Calculated properties

formula, system, theory, remark, result
"O-precovered W(110) (θ = 0.5 ML, threefold hollows, 2×1 structure)", "reaction Hf(NMe2)4 → C8H23HfN4* + H* (by C-H scission, on the surface's metal atoms; Hf(NMe2)4 = tetrakis(dimethylamido)hafnium), 1.13 nm² cell, gas at 10 Pa", transition-state theory on r2SCAN+rVV10, this method missed its lab check on sticking probabilities; the adsorbed molecule has a nearly broken bond; with estimated vibrations, Arrhenius activation energy of the surface reaction starting from the adsorbed state at 250 °C 0.64 eV; log10(ν / s⁻¹) of the reaction out of the adsorbed state at 250 °C 13.1; log10 of the rate constant from the adsorbed state in s⁻¹ at 250 °C 6.9
methylated amorphous SiO2 with 2.8 Si-CH3/nm² and 1.4 OH/nm² (model of SiOCH), "reaction O-H* + HBpin → O-B(pin)* + H2 (HBpin = pinacolborane), 1.45 nm² cell, gas at 10 Pa", transition-state theory on r2SCAN+rVV10, this method missed its lab check on sticking probabilities; one patch of a glass that a learned potential made; the slab may have a lower form, Arrhenius activation energy of the surface reaction starting from the adsorbed state at 250 °C 1.55 eV; log10(ν / s⁻¹) of the reaction out of the adsorbed state at 250 °C 12.5; log10 of the rate constant from the adsorbed state in s⁻¹ at 250 °C -2.5; base-10 logarithm of the reverse rate coefficient in s⁻¹ at 250 °C -11.8; log10 of the reactive sticking probability at 250 °C -13.5
clean TiN(100), "reaction InMe3 → InMe2* + Me* (InMe3 = trimethylindium), 1.16 nm² cell, gas at 10 Pa", transition-state theory on r2SCAN+rVV10, this method missed its lab check on sticking probabilities; a structure isn't fully relaxed, "Arrhenius activation energy of the surface reaction starting from the adsorbed state at 250 °C 0.61 eV; log10(ν / s⁻¹) of the reaction out of the adsorbed state at 250 °C 13.0; log10 of the rate constant from the adsorbed state in s⁻¹ at 250 °C 7.1; base-10 logarithm of the reverse rate coefficient in s⁻¹ at 250 °C 9.1; base-10 logarithm of the per-site forward rate in s⁻¹ at 250 °C, assuming no reverse reaction 4.3"
"amorphous Si3N4 film surface with NH2 and NH site densities of 4.3 and 4.3 nm⁻², respectively", "reaction N-H* + Si(nPr)(OMe)3 → N-Si(nPr)(OMe)2* + MeOH (Si(nPr)(OMe)3 = trimethoxy(propyl)silane), 1.16 nm² cell, gas at 10 Pa", transition-state theory on HSE06-D3(BJ)//r2SCAN+rVV10, r2SCAN+rVV10 missed its lab check on sticking probabilities; its edge-sharing tetrahedra may be unusually reactive; one patch of a glass that a learned potential made; the slab has a lower form, Arrhenius activation energy of the surface reaction starting from the adsorbed state at 250 °C 1.31 eV; log10 of the rate constant from the adsorbed state in s⁻¹ at 250 °C -1.7; base-10 logarithm of the reverse rate coefficient in s⁻¹ at 250 °C -1.1; log10 of the reactive sticking probability at 250 °C -13.0
Ru(0001) (clean surface), "reaction benzaldehyde → C7H5O* + H* (by C-H scission), 1.01 nm² cell, gas at 10 Pa", transition-state theory on rev-vdW-DF2//r2SCAN+rVV10, this method missed its lab check on sticking probabilities, Arrhenius activation energy of the surface reaction starting from the adsorbed state at 250 °C 0.37 eV; log10 of the rate constant from the adsorbed state in s⁻¹ at 250 °C 9.5; base-10 logarithm of the reverse rate coefficient in s⁻¹ at 250 °C 8.0; log10 of the reactive sticking probability at 250 °C 0.0
OH-terminated wurtzite ZnO(0001) with a bridging hydroxyl density of 5.6 nm⁻², "reaction SiMe3(NMe2) → SiMe3* + NMe2* (SiMe3(NMe2) = (dimethylamino)trimethylsilane), 1.08 nm² cell, gas at 10 Pa", transition-state theory on r2SCAN+rVV10, this method missed its lab check on sticking probabilities; includes a rearrangement of the surface; the polar slab has an unscreened field; the saddle may be that of another motion, "Arrhenius activation energy of the surface reaction starting from the adsorbed state at 250 °C 0.58 eV; log10(ν / s⁻¹) of the reaction out of the adsorbed state at 250 °C 11.6; log10 of the rate constant from the adsorbed state in s⁻¹ at 250 °C 6.1; base-10 logarithm of the per-site forward rate in s⁻¹ at 250 °C, assuming no reverse reaction 0.0"
amorphous HfO2 with 6.7 OH per nm², "reaction C6H5S* + H2O → PhSH + OH* at a full inhibitor layer of benzenethiol (bound by PhSH + OH* → C6H5S* + H2O; 4.2 per nm²), 1.19 nm² cell, gas at 10 Pa", transition-state theory on HSE06-D3(BJ)//r2SCAN+rVV10, r2SCAN+rVV10 missed its lab check on layers' densities and losses; a higher saddle may lie on the way; an unconfirmed saddle; one patch of a glass that a learned potential made; the top comes before the co-reactant splits; with estimated vibrations, Arrhenius activation energy of the surface reaction starting from the adsorbed state at 250 °C 1.35 eV; log10 of the rate constant from the adsorbed state in s⁻¹ at 250 °C 2.3; base-10 logarithm of the reverse rate coefficient in s⁻¹ at 250 °C 5.2; log10 of the reactive sticking probability at 250 °C -5.7
amorphous Al2O3 with 7.2 OH per 100 Å² of surface, "reaction O-H* + MoOCl4 → O-MoOCl3* + HCl at a full inhibitor layer of acetic acid (bound by AcOH + OH* → C2H3O2* + H2O; 5.4 per nm²), less one molecule per cell,, 1.11 nm² cell, gas at 10 Pa", transition-state theory on rev-vdW-DF2//r2SCAN+rVV10, "not checked against measurements; a surface atom is drawn up, over an unknown barrier; an unconfirmed saddle; one patch of a glass that a learned potential made; the reference layer relaxed to a lower form; the slab has a lower form; with estimated vibrations", Arrhenius activation energy of the surface reaction starting from the adsorbed state at 400 °C 1.69 eV; log10 of the rate constant from the adsorbed state in s⁻¹ at 400 °C 0.6; base-10 logarithm of the reverse rate coefficient in s⁻¹ at 400 °C 10.9; log10 of the reactive sticking probability at 400 °C -11.2
Cu(111) (clean surface), "reaction [C4H9O3P]H* + RuO4 → [C4H9O3P]RuO3(OH)* at a full inhibitor layer of butylphosphonic acid (bound by BuPO3H2 → PC4H10O3* + ½ H2; 5.4 per nm²), less one molecule per cell,, 1.48 nm² cell, gas at 10 Pa", transition-state theory on r2SCAN+rVV10, "not checked against measurements; from a constrained structure, not a true saddle; its electronic state is in doubt; the adsorbed precursor is ionized, so this holds only at about one per cell; the rate leaves out the wait in a deeper state, so may be far too fast; the reference layer relaxed to a lower form; the top may be a constrained point on the way into the layer; with estimated vibrations", Arrhenius activation energy of the surface reaction starting from the adsorbed state at 250 °C 0.53 eV; log10(ν / s⁻¹) of the reaction out of the adsorbed state at 250 °C 12.1; log10 of the rate constant from the adsorbed state in s⁻¹ at 250 °C 7.0
amorphous Ta2O5 with 4.7 OH per 100 Å² of surface, "reaction [C4H9O3P]H* + HfCl4 → [C4H9O3P]HfCl3* + HCl at a full inhibitor layer of butylphosphonic acid (bound by BuPO3H2 + OH* → PC4H10O3* + H2O; 4.7 per nm²), less one molecule per cell,, 1.27 nm² cell, gas at 10 Pa", transition-state theory on HSE06-D3(BJ)//r2SCAN+rVV10, "not checked against measurements; from a constrained structure, not a true saddle; one patch of a glass that a learned potential made; the products lie above the transition state; the reference layer relaxed to a lower form; the slab has a lower form; with estimated vibrations", Arrhenius activation energy of the surface reaction starting from the adsorbed state at 250 °C 0.61 eV; log10 of the rate constant from the adsorbed state in s⁻¹ at 250 °C 7.3; log10 of the reactive sticking probability at 250 °C 0.0
Mo(110) (clean surface), "reaction Ru(EtCp)2 → C14H17Ru* + H* (by C-H scission; Ru(EtCp)2 = bis(ethylcyclopentadienyl)ruthenium) at a full inhibitor layer of trimethoxy(propyl)silane (bound by Si(nPr)(OMe)3 → SiC5H13O2* + CH2O* + ½ H2; 2.0 per nm²), 1.54 nm² cell, gas at 10 Pa", transition-state theory on r2SCAN+rVV10, not checked against measurements; an unconfirmed saddle; with estimated vibrations, Arrhenius activation energy of the surface reaction starting from the adsorbed state at 250 °C 0.71 eV; log10(ν / s⁻¹) of the reaction out of the adsorbed state at 250 °C 12.9; log10 of the rate constant from the adsorbed state in s⁻¹ at 250 °C 6.1; base-10 logarithm of the reverse rate coefficient in s⁻¹ at 250 °C 4.9; log10 of the reactive sticking probability at 250 °C -5.7
"amorphous Si2N2O (1.7 NH2/nm², 3.4 OH/nm², 3.4 NH/nm²)", "reaction O-H* + MoO2Cl2 → O-MoO2Cl* + HCl at a full inhibitor layer of (dimethylamino)trimethylsilane (bound by SiMe3(NMe2) + H* → SiC3H9* + C2H7N; 2.5 per nm²), less one molecule per cell,, 1.18 nm² cell, gas at 10 Pa", transition-state theory on rev-vdW-DF2//r2SCAN+rVV10, not checked against measurements; its edge-sharing tetrahedra may be unusually reactive; one patch of a glass that a learned potential made; the slab has a lower form; with estimated vibrations, Arrhenius activation energy of the surface reaction starting from the adsorbed state at 400 °C 0.43 eV; log10 of the rate constant from the adsorbed state in s⁻¹ at 400 °C 10.0; log10 of the reactive sticking probability at 400 °C -2.4